Calculated properties

r2SCAN+SOC gives C8H12ClCu (P-1) a spin-splitting energy ΔE (VB) of 0.00 meV, a linear-in-k valence-band spin-splitting parameter of 0.00 eV Å, a SOC-induced conduction-band spin splitting of 0.00 meV and a conduction-band spin-splitting constant α of 0.00 eV Å.

r2SCAN+SOC gives tetragonal Bi2Cu2ZrO4S2 (I4/mmm) a spin-splitting energy ΔE (VB) of 0.00 meV, a linear-in-k valence-band spin-splitting parameter of 0.00 eV Å, a SOC-induced conduction-band spin splitting of 0.00 meV and a conduction-band spin-splitting constant α of 0.00 eV Å.

r2SCAN+SOC gives orthorhombic Na3NO4 (sodium orthonitrate) (Pbca) a spin-splitting energy ΔE (VB) of 0.00 meV, a linear-in-k valence-band spin-splitting parameter of 0.00 eV Å, a SOC-induced conduction-band spin splitting of 0.00 meV and a conduction-band spin-splitting constant α of 0.00 eV Å.

r2SCAN+SOC predicts that orthorhombic Hf3O3N2 (Cmcm) has a spin-splitting energy ΔE (VB) of 0.00 meV, a linear-in-k valence-band spin-splitting parameter of 0.00 eV Å, a SOC-induced conduction-band spin splitting of 0.00 meV and a conduction-band spin-splitting constant α of 0.00 eV Å.

r2SCAN+SOC predicts that monoclinic SrBiCuSe3 (P21/m) has a spin-splitting energy ΔE (VB) of 0.00 meV, a linear-in-k valence-band spin-splitting parameter of 0.00 eV Å, a SOC-induced conduction-band spin splitting of 0.00 meV and a conduction-band spin-splitting constant α of 0.00 eV Å.

r2SCAN+SOC gives monoclinic Na2Zn(OH)4 (sodium tetrahydroxozincate) (P21/c) a spin-splitting energy ΔE (VB) of 0.00 meV, a linear-in-k valence-band spin-splitting parameter of 0.00 eV Å, a SOC-induced conduction-band spin splitting of 0.00 meV and a conduction-band spin-splitting constant α of 0.00 eV Å.

r2SCAN+SOC predicts that monoclinic ordered SrI1.5Cl0.5 (C2/m) has a spin-splitting energy ΔE (VB) of 0.00 meV, a linear-in-k valence-band spin-splitting parameter of 0.00 eV Å, a SOC-induced conduction-band spin splitting of 0.00 meV and a conduction-band spin-splitting constant α of 0.00 eV Å.

r2SCAN+SOC predicts that orthorhombic CsLuBeSe3 (Cmcm) has a spin-splitting energy ΔE (VB) of 0.00 meV, a linear-in-k valence-band spin-splitting parameter of 0.00 eV Å, a SOC-induced conduction-band spin splitting of 0.00 meV and a conduction-band spin-splitting constant α of 0.00 eV Å.